{"compound": "Ba3Sr3Ag2Au", "space_group": "P-62m", "method": "DFT-r2SCAN", "states at Fermi level with spin-orbit coupling [per eV per atom]": 0.92}
{"compound": "Te₁₇Se₁₂", "space_group": "P1, No. 1", "method": "r2SCAN+rVV10", "electron mass (at 20° from the normal to the ac plane) [m_e]": 1.2, "electron mass (at 6° from c) [m_e]": 1.7, "electron mass (at 19° from a) [m_e]": 3.9}
{"compound": "MoNi₅Cu₂", "space_group": "I4/mmm, No. 139", "method": "DFT-r2SCAN", "elastic constant (C11) [GPa]": 293, "elastic constant (C12) [GPa]": 178, "elastic constant (C13) [GPa]": 181, "elastic constant (C33) [GPa]": 274, "elastic constant (C44) [GPa]": 116, "elastic constant (C66) [GPa]": 128}
{"compound": "BaSrCuO3", "space_group": "C2/m", "method": "DFT-r2SCAN", "mean spins with what they induce (Cu) [μB]": 0.53}
{"compound": "TaNbNi", "space_group": "Fddd", "method": "DFT-r2SCAN", "mean Bader charge (Ta) [e]": 0.54, "mean Bader charge (Nb) [e]": 0.69, "mean Bader charge (Ni) [e]": -1.23}
{"compound": "Cs₃TlMn₂Cl₉", "space_group": "P3̄m1, No. 164", "method": "r2SCAN+U+rVV10", "volume [Å³/atom]": 28.4}
{"compound": "Ba4AcIr3O12", "space_group": "C2/m", "method": "r2SCAN shifted to the HSE06 gap", "refractive index at long wavelengths": 2.76, "electronic permittivity": 7.61, "refractive index at 589 nm": 2.29, "birefringence at long wavelengths": 0.667, "birefringence at 589 nm": 2.088, "onset of direct absorption at 1 per μm [eV]": 1.40}
{"compound": "Sc₃HfCu₂", "space_group": "P4mm, No. 99", "method": "DFT-r2SCAN", "mean Bader charge (Sc) [e]": 1.12, "mean Bader charge (Hf) [e]": 0.09, "mean Bader charge (Cu) [e]": -1.59}
{"compound": "AcNbVO₆", "space_group": "C2, No. 5", "method": "r2SCAN+U", "electrons per atom (filled shells, V 3d)": 2.9, "band centre from the valence band top (filled shells, V 3d) [eV]": -3.56, "electrons per atom (filled shells, O 2p)": 4.8, "band centre from the valence band top (filled shells, O 2p) [eV]": -3.48}
{"compound": "SrVCoAs₂", "space_group": "I4̄m2, No. 119", "method": "DFT-r2SCAN", "quadrupole coupling size (V) [MHz]": 1.94, "highest NQR line (V) [MHz]": 0.415, "field gradient Vzz (Co) [×10²¹ V/m²]": 5.18, "field gradient's asymmetry (Co)": 0.00, "quadrupole coupling size (Co) [MHz]": 52.7, "highest NQR line (Co) [MHz]": 11.3}
{"compound": "ScFe₆Ga₆", "space_group": "Immm, No. 71", "method": "DFT-r2SCAN", "net moment [μB/atom]": 1.00}
{"compound": "ZrFe₂Zn₂₀", "space_group": "Fd3̄m, No. 227", "method": "DFT-r2SCAN", "states at the Fermi level [per eV per atom]": 0.28}